Relaxed structures from a DFT study of acetylacetone (enol) adsorbed on GaN(0001), with H on three in four of the top Ga atoms

They can include metastable forms and reference structures, such as a clean host or a free molecule. Learned potentials proposed many of the starting structures, and made any amorphous part.

A slab (C5Ga48H26N48O2), relaxed in r2SCAN+rVV10 with the first 57 atoms held:
129
Lattice="11.0056 0 0 -5.5028 9.5311 0 0 0 32" pbc="T T F"
H 1.828 0.011 5
H -0.904 1.589 5
H 1.828 3.166 5
H 7.331 3.188 5
H 4.598 4.766 5
H 7.331 6.343 5
H 1.828 6.365 5
H -0.904 7.943 5
H 1.828 9.52 5
N 7.339 0.003 6.02
N 4.586 1.589 5.953
N 10.085 1.589 6.02
N 1.836 3.18 6.02
N 7.339 3.174 6.02
N -0.917 4.766 5.953
N 4.582 4.766 6.02
N -3.667 6.357 6.02
N 1.836 6.351 6.02
N -0.921 7.943 6.02
N 4.586 7.943 5.953
N -3.667 9.528 6.02
Ga 3.708 0.068 6.603
Ga 0.917 1.589 6.64
Ga 6.341 1.589 6.603
Ga 3.708 3.109 6.603
Ga -1.795 3.245 6.603
Ga 0.839 4.766 6.603
Ga 6.42 4.766 6.64
Ga -1.795 6.286 6.603
Ga 3.708 6.422 6.603
Ga 0.917 7.943 6.64
Ga 6.341 7.943 6.603
Ga 3.708 9.463 6.603
N 3.668 0 8.559
N 9.171 0 8.559
N 0.917 1.589 8.559
N 6.42 1.589 8.559
N -1.834 3.177 8.559
N 3.668 3.177 8.559
N 0.917 4.766 8.559
N 6.42 4.766 8.559
N -1.834 6.354 8.559
N 3.668 6.354 8.559
N -4.586 7.943 8.559
N 0.917 7.943 8.559
Ga 1.834 0 9.197
Ga 7.337 0 9.197
Ga -0.917 1.589 9.197
Ga 4.586 1.589 9.197
Ga 1.834 3.177 9.197
Ga 7.337 3.177 9.197
Ga -0.917 4.766 9.197
Ga 4.586 4.766 9.197
Ga -3.668 6.354 9.197
Ga 1.834 6.354 9.197
Ga -0.917 7.943 9.197
Ga 4.586 7.943 9.197
N 1.831 0.011 11.133
N 7.33 0.003 11.137
N -0.913 1.598 11.14
N 4.588 1.594 11.142
N 1.838 3.172 11.139
N 7.339 3.179 11.142
N -0.912 4.759 11.147
N 4.59 4.751 11.136
N 7.321 6.345 11.125
N 1.833 6.355 11.132
N -0.91 7.947 11.144
N 4.583 7.945 11.166
Ga -1.855 6.348 11.731
Ga 3.662 0.019 11.773
Ga 9.155 0.034 11.77
Ga 0.917 1.597 11.82
Ga 6.418 1.596 11.81
Ga 3.667 3.172 11.82
Ga 9.164 3.172 11.807
Ga 0.936 4.76 11.792
Ga 6.415 4.755 11.82
Ga 3.66 6.318 11.765
Ga -4.556 7.946 11.765
Ga 0.938 7.942 11.792
N 9.155 0.023 13.737
N 0.919 1.588 13.739
N 6.43 1.59 13.738
N 0.944 4.775 13.731
N 6.419 4.763 13.738
N 3.663 6.329 13.723
N -1.877 6.354 13.671
N -4.569 7.945 13.73
N 0.929 7.936 13.743
N -1.846 9.521 13.72
N -1.828 3.18 13.768
N 3.67 3.169 13.758
Ga 4.578 7.941 13.991
Ga -0.922 7.916 14.136
Ga -0.899 4.785 14.211
Ga 4.596 1.587 14.394
Ga 1.824 0.019 14.461
Ga 7.323 0.014 14.474
Ga -0.89 1.595 14.48
Ga 1.838 3.168 14.471
Ga 7.325 3.183 14.471
Ga 4.601 4.746 14.48
Ga 7.312 6.332 14.457
Ga 1.843 6.351 14.485
H 4.587 1.36 15.986
H 10.091 1.554 16.038
H 1.784 3.193 16.033
H 7.334 3.182 16.034
H 4.589 4.794 16.035
O -0.758 5.64 15.987
H -3.627 6.385 16.015
H 1.93 6.406 16.036
H -3.647 9.514 16.022
H 1.824 9.518 16.035
H -0.969 9.414 16.24
O -0.947 8.403 16.312
C -0.91 5.559 17.229
H -2.001 3.771 17.439
H -0.264 3.579 17.565
C -0.898 8.037 17.601
C -1.096 4.226 17.857
C -0.895 6.74 18.026
H 5.489 0.283 18.334
H 3.731 0.268 18.39
C -0.882 9.182 18.545
H -1.177 4.275 18.94
H -0.913 6.606 19.098
H -0.846 8.845 19.577

A slab (C5Ga48H26N48O2), relaxed in r2SCAN+rVV10 with the first 57 atoms held:
129
Lattice="11.0056 0 0 -5.5028 9.5311 0 0 0 32" pbc="T T F"
H 1.828 0.011 5
H -0.904 1.589 5
H 1.828 3.166 5
H 7.331 3.188 5
H 4.598 4.766 5
H 7.331 6.343 5
H 1.828 6.365 5
H -0.904 7.943 5
H 1.828 9.52 5
N 7.339 0.003 6.02
N 4.586 1.589 5.953
N 10.085 1.589 6.02
N 1.836 3.18 6.02
N 7.339 3.174 6.02
N -0.917 4.766 5.953
N 4.582 4.766 6.02
N -3.667 6.357 6.02
N 1.836 6.351 6.02
N -0.921 7.943 6.02
N 4.586 7.943 5.953
N -3.667 9.528 6.02
Ga 3.708 0.068 6.603
Ga 0.917 1.589 6.64
Ga 6.341 1.589 6.603
Ga 3.708 3.109 6.603
Ga -1.795 3.245 6.603
Ga 0.839 4.766 6.603
Ga 6.42 4.766 6.64
Ga -1.795 6.286 6.603
Ga 3.708 6.422 6.603
Ga 0.917 7.943 6.64
Ga 6.341 7.943 6.603
Ga 3.708 9.463 6.603
N 3.668 0 8.559
N 9.171 0 8.559
N 0.917 1.589 8.559
N 6.42 1.589 8.559
N -1.834 3.177 8.559
N 3.668 3.177 8.559
N 0.917 4.766 8.559
N 6.42 4.766 8.559
N -1.834 6.354 8.559
N 3.668 6.354 8.559
N -4.586 7.943 8.559
N 0.917 7.943 8.559
Ga 1.834 0 9.197
Ga 7.337 0 9.197
Ga -0.917 1.589 9.197
Ga 4.586 1.589 9.197
Ga 1.834 3.177 9.197
Ga 7.337 3.177 9.197
Ga -0.917 4.766 9.197
Ga 4.586 4.766 9.197
Ga -3.668 6.354 9.197
Ga 1.834 6.354 9.197
Ga -0.917 7.943 9.197
Ga 4.586 7.943 9.197
N 1.819 0.009 11.125
N 7.335 0 11.132
N -0.914 1.601 11.134
N 4.592 1.593 11.146
N 1.825 3.177 11.134
N 7.341 3.181 11.139
N -0.918 4.766 11.144
N 4.594 4.761 11.139
N -3.661 6.345 11.139
N 1.829 6.35 11.138
N -0.911 7.936 11.146
N 4.584 7.939 11.169
Ga -1.855 9.53 11.731
Ga 9.162 0.036 11.765
Ga 0.91 1.599 11.818
Ga 6.443 1.594 11.787
Ga -1.832 3.184 11.822
Ga 3.651 3.185 11.772
Ga 0.908 4.761 11.817
Ga 6.429 4.76 11.814
Ga -1.832 6.338 11.807
Ga 3.65 6.322 11.77
Ga -4.553 7.939 11.766
Ga 0.935 7.942 11.797
N 3.626 0 13.672
N 9.163 0.02 13.722
N 0.912 1.594 13.736
N 6.438 1.577 13.742
N 3.664 3.171 13.719
N 9.169 3.177 13.746
N 0.92 4.766 13.738
N 6.43 4.767 13.738
N -4.565 7.944 13.73
N 0.937 7.946 13.732
N 3.66 6.325 13.756
N -1.838 6.36 13.767
Ga 4.583 7.947 13.993
Ga 4.589 1.562 14.126
Ga -0.909 7.96 14.214
Ga 4.612 4.74 14.404
Ga 1.809 0.03 14.458
Ga -0.907 1.61 14.479
Ga 1.815 3.178 14.458
Ga 7.356 3.186 14.472
Ga -0.906 4.748 14.475
Ga 1.805 6.338 14.476
Ga 7.332 6.341 14.473
Ga 1.842 9.524 14.485
H 7.429 0.005 16.037
H 10.09 1.541 16.031
H 1.891 3.185 16.019
H 7.285 3.18 16.032
H 4.581 4.566 15.995
H -0.909 4.78 16.032
H 1.828 6.385 16.037
H 7.288 6.384 16.035
O -0.764 8.796 15.995
H -3.628 9.51 16.015
O 4.548 2.025 16.324
H 4.52 3.027 16.26
C -0.914 8.711 17.236
H -2.004 6.922 17.445
C 4.606 1.656 17.613
H -0.27 6.729 17.573
C -1.101 7.378 17.864
C 4.61 0.36 18.036
H 5.503 3.426 18.343
H 3.743 3.422 18.406
C 4.631 2.801 18.558
H -1.182 7.428 18.947
H 4.598 0.223 19.108
H 4.67 2.464 19.589

A slab (C5Ga48H26N48O2), relaxed in r2SCAN+rVV10 with the first 57 atoms held:
129
Lattice="11.0056 0 0 -5.5028 9.5311 0 0 0 32" pbc="T T F"
H 1.828 0.011 5
H -0.904 1.589 5
H 1.828 3.166 5
H 7.331 3.188 5
H 4.598 4.766 5
H 7.331 6.343 5
H 1.828 6.365 5
H -0.904 7.943 5
H 1.828 9.52 5
N 7.339 0.003 6.02
N 4.586 1.589 5.953
N 10.085 1.589 6.02
N 1.836 3.18 6.02
N 7.339 3.174 6.02
N -0.917 4.766 5.953
N 4.582 4.766 6.02
N -3.667 6.357 6.02
N 1.836 6.351 6.02
N -0.921 7.943 6.02
N 4.586 7.943 5.953
N -3.667 9.528 6.02
Ga 3.708 0.068 6.603
Ga 0.917 1.589 6.64
Ga 6.341 1.589 6.603
Ga 3.708 3.109 6.603
Ga -1.795 3.245 6.603
Ga 0.839 4.766 6.603
Ga 6.42 4.766 6.64
Ga -1.795 6.286 6.603
Ga 3.708 6.422 6.603
Ga 0.917 7.943 6.64
Ga 6.341 7.943 6.603
Ga 3.708 9.463 6.603
N 3.668 0 8.559
N 9.171 0 8.559
N 0.917 1.589 8.559
N 6.42 1.589 8.559
N -1.834 3.177 8.559
N 3.668 3.177 8.559
N 0.917 4.766 8.559
N 6.42 4.766 8.559
N -1.834 6.354 8.559
N 3.668 6.354 8.559
N -4.586 7.943 8.559
N 0.917 7.943 8.559
Ga 1.834 0 9.197
Ga 7.337 0 9.197
Ga -0.917 1.589 9.197
Ga 4.586 1.589 9.197
Ga 1.834 3.177 9.197
Ga 7.337 3.177 9.197
Ga -0.917 4.766 9.197
Ga 4.586 4.766 9.197
Ga -3.668 6.354 9.197
Ga 1.834 6.354 9.197
Ga -0.917 7.943 9.197
Ga 4.586 7.943 9.197
N 1.828 0.009 11.134
N -0.912 1.597 11.134
N 1.826 3.177 11.135
N 7.342 3.184 11.135
N -0.915 4.761 11.137
N 4.594 4.763 11.133
N 7.338 6.344 11.134
N 1.827 6.351 11.135
N 1.831 9.529 11.134
N 4.587 1.594 11.157
N -0.914 7.936 11.15
N 4.586 7.943 11.166
Ga 9.162 0.035 11.768
Ga 0.912 1.599 11.82
Ga 6.445 1.598 11.777
Ga -1.831 3.181 11.816
Ga 3.649 3.2 11.779
Ga 0.909 4.76 11.817
Ga 6.423 4.761 11.82
Ga -1.839 6.327 11.79
Ga 3.652 6.325 11.765
Ga -4.553 7.938 11.765
Ga 0.933 7.939 11.793
Ga -1.849 9.527 11.758
N 9.154 0.019 13.732
N 0.916 1.593 13.737
N 6.444 1.587 13.729
N -1.832 3.172 13.735
N 3.659 3.204 13.731
N 0.922 4.765 13.738
N 6.424 4.767 13.738
N -1.849 6.336 13.737
N 3.659 6.333 13.729
N -4.564 7.942 13.728
N 0.929 7.939 13.738
N -1.846 9.53 13.73
Ga 4.582 7.944 13.991
Ga 4.598 1.623 14.099
Ga -0.915 7.908 14.189
Ga 1.797 0.025 14.464
Ga -0.908 1.611 14.478
Ga 1.817 3.179 14.476
Ga 7.36 3.196 14.458
Ga -0.907 4.742 14.461
Ga 4.614 4.766 14.47
Ga 1.824 6.331 14.461
Ga 7.332 6.333 14.479
Ga 1.829 9.527 14.47
H 10.08 1.543 16.031
H 1.873 3.171 16.032
H 7.318 3.158 16.017
H -0.921 4.771 16.017
H 4.58 4.779 16.026
H -3.675 6.385 16.036
H 1.872 6.388 16.019
H -3.675 9.502 16.02
H 1.816 9.523 16.029
H 4.272 0.154 16.053
O -1.021 8.275 16.209
O 4.429 1.162 16.264
C -0.636 8.239 17.434
C 4.87 1.146 17.518
H 5.93 2.95 17.571
H 0.429 6.433 17.552
H -1.276 6.289 17.9
H 4.237 3.093 17.996
C 5.119 2.46 18.123
C -0.404 6.925 18.067
C -0.462 9.454 18.134
H -0.185 7.016 19.127
H 5.386 2.371 19.172
H -0.143 9.428 19.164

A slab (C5Ga48H26N48O2), relaxed in r2SCAN+rVV10 with the first 57 atoms held:
129
Lattice="11.0056 0 0 -5.5028 9.5311 0 0 0 32" pbc="T T F"
H 1.828 0.011 5
H -0.904 1.589 5
H 1.828 3.166 5
H 7.331 3.188 5
H 4.598 4.766 5
H 7.331 6.343 5
H 1.828 6.365 5
H -0.904 7.943 5
H 1.828 9.52 5
N 7.339 0.003 6.02
N 4.586 1.589 5.953
N 10.085 1.589 6.02
N 1.836 3.18 6.02
N 7.339 3.174 6.02
N -0.917 4.766 5.953
N 4.582 4.766 6.02
N -3.667 6.357 6.02
N 1.836 6.351 6.02
N -0.921 7.943 6.02
N 4.586 7.943 5.953
N -3.667 9.528 6.02
Ga 3.708 0.068 6.603
Ga 0.917 1.589 6.64
Ga 6.341 1.589 6.603
Ga 3.708 3.109 6.603
Ga -1.795 3.245 6.603
Ga 0.839 4.766 6.603
Ga 6.42 4.766 6.64
Ga -1.795 6.286 6.603
Ga 3.708 6.422 6.603
Ga 0.917 7.943 6.64
Ga 6.341 7.943 6.603
Ga 3.708 9.463 6.603
N 3.668 0 8.559
N 9.171 0 8.559
N 0.917 1.589 8.559
N 6.42 1.589 8.559
N -1.834 3.177 8.559
N 3.668 3.177 8.559
N 0.917 4.766 8.559
N 6.42 4.766 8.559
N -1.834 6.354 8.559
N 3.668 6.354 8.559
N -4.586 7.943 8.559
N 0.917 7.943 8.559
Ga 1.834 0 9.197
Ga 7.337 0 9.197
Ga -0.917 1.589 9.197
Ga 4.586 1.589 9.197
Ga 1.834 3.177 9.197
Ga 7.337 3.177 9.197
Ga -0.917 4.766 9.197
Ga 4.586 4.766 9.197
Ga -3.668 6.354 9.197
Ga 1.834 6.354 9.197
Ga -0.917 7.943 9.197
Ga 4.586 7.943 9.197
N 1.823 0.009 11.131
N -0.917 1.603 11.141
N 1.824 3.175 11.134
N 7.346 3.182 11.139
N -0.916 4.764 11.149
N 4.594 4.762 11.127
N 7.336 6.345 11.131
N 1.826 6.354 11.135
N -0.91 7.936 11.143
N 1.83 9.518 11.135
N 4.586 1.593 11.159
N 4.585 7.947 11.159
Ga -1.853 9.514 11.743
Ga 9.16 0.033 11.771
Ga 0.909 1.598 11.824
Ga 6.453 1.589 11.764
Ga -1.832 3.185 11.832
Ga 3.646 3.206 11.771
Ga 0.919 4.764 11.815
Ga 6.421 4.761 11.817
Ga -1.842 6.343 11.789
Ga 3.655 6.326 11.76
Ga -4.559 7.938 11.764
Ga 0.926 7.933 11.822
N 9.152 0.021 13.732
N 0.909 1.591 13.741
N 6.442 1.57 13.72
N 3.659 3.198 13.729
N 0.936 4.763 13.739
N 6.421 4.763 13.727
N 3.671 6.326 13.705
N -1.859 6.364 13.729
N -4.57 7.945 13.726
N -1.861 9.524 13.711
N -1.838 3.185 13.782
N 0.919 7.927 13.768
Ga 4.588 1.597 13.996
Ga 4.576 7.939 13.993
Ga -0.919 7.93 14.288
Ga 1.799 0.025 14.448
Ga -0.901 4.784 14.36
Ga -0.908 1.601 14.495
Ga 1.817 3.174 14.491
Ga 7.323 3.189 14.47
Ga 4.614 4.766 14.479
Ga 1.846 6.327 14.491
Ga 7.32 6.33 14.47
Ga 1.828 9.515 14.488
H 7.355 0.011 16.038
H 10.092 1.525 16.045
H 1.881 3.132 16.039
H 7.19 3.105 16.011
H 4.585 4.773 16.027
H -3.683 6.383 16.023
H 2.068 6.386 16.021
H -3.616 9.464 16.012
O -0.561 5.228 16.124
O -1.096 8.346 16.199
H -2.027 8.492 16.45
H 0.589 7.454 16.917
H 8.455 3.802 17.336
C -1.114 5.381 17.319
C -0.344 7.736 17.402
H 5.843 0.187 17.902
C -1.721 4.171 17.941
H -0.974 3.374 17.975
C -1.054 6.576 17.956
C -0.148 8.869 18.377
H -1.106 9.19 18.796
H -2.079 4.375 18.949
H -1.502 6.67 18.938
H 0.479 8.524 19.201
